Simulation summary

[r2SCAN with semicore states] low-density a-InGaZnO4 model with ρ = 4.75 g·cm⁻³, O atom (bonded to 1 In, 1 Ga and 1 Zn at 1.80 to 2.11 Å), defect-free, melt-quenched sample 2 (remark: such values missed their lab check; a learned potential made the glass; the sign means little, as η is near 1): ¹⁷O QCC (C_Q) = 4.18 MHz